formula  symmetry  method  VRH shear modulus G [GPa]  aggregate Young's modulus Y (VRH) [GPa]  ν_VRH  isotropic aggregate V_P [km s⁻¹]  aggregate shear-wave velocity V_S [km s⁻¹]  Debye temperature from elastic constants [K]
As2CsCu4Rb  Pmm2  MACE-MPA-0 (machine-learned potential)  15.69  41.11  0.310  3.318  1.740  198.3